Calculated properties

Ba2AgIn (P4/mmm) | r²SCAN | dip position in the reflection spectrum: 550 nm | reflectivity at the dip: 41 %
SrGaSn (P3m1) | r²SCAN | dip position in the reflection spectrum: 500 nm | reflectivity at the dip: 36 %
C15 ZrFe2 | r²SCAN | dip position in the reflection spectrum: 400 nm | reflectivity at the dip: 48 %
B2 Mn1 Rh5 Sc2 (P4/mbm, tetragonal) | r²SCAN | dip position in the reflection spectrum: 430 nm | reflectivity at the dip: 43 %